Simulation summary

Crystal & Symmetry & System & Theory & Remark & Result \\
\hline
Ag1 Au1 Ge2 Sr1 & I-4m2 & - & DFT (r2SCAN) & - & lowest ω_opt(Γ) (< 0 if imaginary) 41.20 cm^-1 \\
Al3 As1 Ga1 Sb3 & R3m & - & DFT (PBEsol) & - & lowest ω_opt(Γ) (< 0 if imaginary) 38.95 cm^-1 \\
Bi2 Mg2 Sr1 & I4/mmm & -2% biaxial strain in the (001) plane & hybrid DFT (HSE06) & - & lowest ω_opt(Γ) (< 0 if imaginary) 59.22 cm^-1 \\
Ag4 Sb1 Sn1 & P4/mmm & +1.5% biaxial strain in the (110) plane, other dimensions held & DFT (r2SCAN) & - & lowest ω_opt(Γ) (< 0 if imaginary) 35.62 cm^-1 \\
Ge1 Pd1 Si1 Ti1 & Pmn2_1 & - & DFT (r2SCAN) & - & lowest ω_opt(Γ) (< 0 if imaginary) 104.7 cm^-1 \\
Ta3Rh5 & Cmmm & -0.8% biaxial strain in the (001) plane & MACE-MPA-0 (machine-learned potential) & - & lowest ω_opt(Γ) (< 0 if imaginary) 78.83 cm^-1 \\
Ca1 Cd2 Sb2 & P-3m1 & at 6 GPa & DFT (r2SCAN) & - & lowest ω_opt(Γ) (< 0 if imaginary) 56.11 cm^-1 \\
H6 La1 Rh1 & R-3m & - & SG4 & - & lowest ω_opt(Γ) (< 0 if imaginary) 86.73 cm^-1; average ε∞ 8.455; directionally averaged long-wavelength refractive index 2.908; birefringence Δn (ne − no) -0.020 \\
Cs1 I3 Pd1 & C2/m & - & DFT (r2SCAN) & - & lowest ω_opt(Γ) (< 0 if imaginary) 20.43 cm^-1 \\
Na2 Te5 & C2/m & - & DFT (PBEsol) & - & lowest ω_opt(Γ) (< 0 if imaginary) 17.39 cm^-1 \\
Ag1 Al2 Sc3 & P4/mmm & on the lattice of Sc3CuAl2 & SevenNet-l3i5 (machine-learned potential) & - & lowest ω_opt(Γ) (< 0 if imaginary) 89.80 cm^-1 \\
O5 S1 W2 & P4mm & +1.5% biaxial strain in the (110) plane, other dimensions held & DFT (r2SCAN) & doubtful: two programs disagree under PBEsol & lowest ω_opt(Γ) (< 0 if imaginary) -121.8 cm^-1 \\